First-principles data

With LDA, we obtain for TaNbCoSi₂ (#44) a calculated band gap of 0.00 eV.